DFT results

r²SCAN predicts that an ordered alloy with Si on 1 of 8 N sites in AlN (P63mc) (wurtzite structure, neutral Al8N7Si cell of symmetry P3m1, in shear on (10-10) along [-12-10], other stresses relaxed) has an Al-N bond length (most elongated bond of this type) under a shear strain of 17.5% of 2.034 Å, an Al-N bond length (most elongated bond of this type) under a shear strain of 21% of 2.058 Å, an Al-N bond length (most elongated bond of this type) under a shear strain of 24.5% of 2.093 Å, an Al-N bond length (most elongated bond of this type) under a shear strain of 26.6% of 2.117 Å, an Al-N bond length (most elongated bond of this type) under a shear strain of 27.4% of 2.124 Å and an Al-N bond length (most elongated bond of this type) under a shear strain of 28% of 2.125 Å.